DFT results

Compound, Symmetry, Functional, Result
orthorhombic La4SSe5, "Immm, orthorhombic", DFT-r2SCAN, mass per unit volume 5.174 g/cm^3; ⟨dNN⟩ 2.969 Å; length of lattice vector a 4.360 Å; unit-cell parameter b 8.118 Å; cell length c 17.82 Å; mean distance d_avg of the 6 nearest atoms from the La site 3.003 Å
Cd3W2N6, I4/mmm, DFT-r2SCAN, mass per unit volume 8.992 g/cm^3; ⟨dNN⟩ 2.008 Å; length of lattice vector a 3.918 Å; cell length c 18.98 Å; Cd-site bond distance averaged over the first neighbor shell 2.482 Å
monoclinic Sn3Ni4Sb, "Cm, monoclinic", DFT-r2SCAN, mass per unit volume 8.706 g/cm^3; ⟨dNN⟩ 2.553 Å
tetragonal Zr2CaSrO6, "I-42m, tetragonal", DFT-r2SCAN, mass per unit volume 4.973 g/cm^3; ⟨dNN⟩ 2.179 Å; length of lattice vector a 5.710 Å; cell length c 8.320 Å; mean distance d_avg of the 6 nearest atoms from the Zr site 2.089 Å
tetragonal Sr2TeSe, "P4/mmm, tetragonal", DFT-r2SCAN, mass per unit volume 5.126 g/cm^3; ⟨dNN⟩ 3.425 Å; length of lattice vector a 5.588 Å; cell length c 3.961 Å; mean distance d_avg of the 8 nearest atoms from the Sr site 3.425 Å
monoclinic SnTa2TiS8, "P2/m, monoclinic", r2SCAN+D3(BJ), mass per unit volume 5.267 g/cm^3; ⟨dNN⟩ 2.464 Å; length of lattice vector a 6.162 Å; unit-cell parameter b 3.449 Å; cell length c 11.64 Å; interaxial angle β in the conventional cell 90.58 degrees
monoclinic Ta2Sc3Y3O14, "C2, monoclinic", DFT-r2SCAN, mass per unit volume 5.952 g/cm^3; ⟨dNN⟩ 2.045 Å; length of lattice vector a 10.26 Å; unit-cell parameter b 7.384 Å; cell length c 7.275 Å; interaxial angle β in the conventional cell 90.36 degrees
hexagonal ZnAuPt2Ba4, "P-6m2, hexagonal", DFT-r2SCAN, mass per unit volume 6.314 g/cm^3; ⟨dNN⟩ 3.025 Å; length of lattice vector a 4.666 Å; cell length c 16.76 Å; mean distance d_avg of the 3 nearest atoms from the Pt site 2.694 Å
tetragonal Ga3Ni4Ti, "I4/mmm, tetragonal", DFT-r2SCAN, mass per unit volume 8.375 g/cm^3; ⟨dNN⟩ 2.502 Å; length of lattice vector a 4.121 Å; cell length c 11.48 Å; Ga-site bond distance averaged over the first neighbor shell 2.638 Å
cubic Rh3TaB, "Pm-3m, cubic", DFT-r2SCAN, mass per unit volume 12.32 g/cm^3; ⟨dNN⟩ 2.204 Å; length of lattice vector a 4.070 Å; mean distance d_avg of the 12 nearest atoms from the Ta site 2.878 Å
orthorhombic Al2In3Sb4As, "Imm2, orthorhombic", DFT-r2SCAN, mass per unit volume 5.087 g/cm^3; ⟨dNN⟩ 2.695 Å; length of lattice vector a 4.452 Å; unit-cell parameter b 4.471 Å; cell length c 31.50 Å; mean distance d_avg of the 4 nearest atoms from the Sb site 2.761 Å
rhombohedral GaAlSe2Te, "R3m, rhombohedral", r2SCAN+D3(BJ), mass per unit volume 5.108 g/cm^3; ⟨dNN⟩ 2.507 Å; length of lattice vector a 3.843 Å; cell length c 29.15 Å; mean distance d_avg of the 6 nearest atoms from the Al site 2.659 Å